Simulation summary

SiClI₂(a) → SiClI(a) + I(a) step on the C49-TiSi₂(021) slab terminated by Si (bulk cell with a < c < b) by harmonic transition-state theory on RPBE//rev-vdW-DF2 (remark: the surface itself rearranges; further bonds break past the saddle) -> log10 of the reverse rate constant in s⁻¹ at 300 °C, per site at unit coverages 2.5
reaction Rh(EtCp)(chd)* → Rh(EtCp)* + chd* on Rh(100), chd: 1,3-cyclohexadiene by harmonic transition-state theory on RPBE//rev-vdW-DF2 (remark: the path may rise further; only an estimate, as no saddle converged) -> log10 of the reverse rate constant in s⁻¹ at 300 °C, per site at unit coverages -8.5, log10 of the reactive sticking probability at 300 °C -9.0
reaction IrO(EtCp)* → Ir(EtCp)* + O* on Ir(100) by harmonic transition-state theory on r²SCAN+rVV10//rev-vdW-DF2 (remark: the same calculation in rev-vdW-DF2 missed its lab check on barriers) -> log10 of the reverse rate constant in s⁻¹ at 300 °C, per site at unit coverages 3.2
Al(CH₃)₃* → Al(CH₃)₂* + CH₃* step on a mixed Al/Ni-terminated NiAl(110) slab carrying 3.2 co-adsorbed CH₂CHCH₂ per nm², A = 0.94 nm² by harmonic transition-state theory on optB88-vdW//rev-vdW-DF2 (remark: the same calculation in rev-vdW-DF2 missed its lab check on clean surfaces' barriers; the saddle has no imaginary mode on a rigid slab) -> log10 of the reverse rate constant in s⁻¹ at 300 °C, per site at unit coverages 6.6
SiH₄(ads) → SiH₃(ads) + H(ads) on Mo(321) at a Si precoverage of 5.4 nm⁻², A = 1.11 nm² by harmonic transition-state theory on rev-vdW-DF2 (remark: this method missed its lab check on clean surfaces' barriers; an adsorbed state may be short-lived) -> log10 of the reverse rate constant in s⁻¹ at 300 °C, per site at unit coverages 4.8
cleavage of CH₃CHCHC(CH₃)O* into CH₃CCHC(CH₃)O* and H* on the Al/Cu-terminated (101) surface of θ-phase CuAl₂ by harmonic transition-state theory on rev-vdW-DF2 (remark: this method missed its lab check on barriers; the surface itself rearranges) -> log10 of the reverse rate constant in s⁻¹ at 300 °C, per site at unit coverages 8.2
reaction SiH3CH3* → CH3* + SiH3* on Ni-terminated δ-Ni2Si(100) (axes b < a < c) precovered with 7.6 CH3 per nm², A = 1.05 nm² by harmonic transition-state theory on RPBE//rev-vdW-DF2 (remark: the layer rearranges into a higher form than its reference, and a lower one may exist; the search may have missed a lower arrangement of the layer; only an estimate, as no saddle converged) -> log10 of the reverse rate constant in s⁻¹ at 300 °C, per site at unit coverages 6.2, log10 of the reactive uptake coefficient at 300 °C, excluding site blocking by the layer -36.5
the reaction CH2C(O)CHCCH* → CH2CCHCCH* + O* on Al/Ir-terminated IrAl(110) precovered with 11.7 Al per nm², 1.02 nm² cell by harmonic transition-state theory on rev-vdW-DF2 (remark: this method missed its lab check on clean surfaces' barriers; the surface itself rearranges; an adsorbed state may be short-lived) -> log10 of the reverse rate constant in s⁻¹ at 300 °C, per site at unit coverages -4.6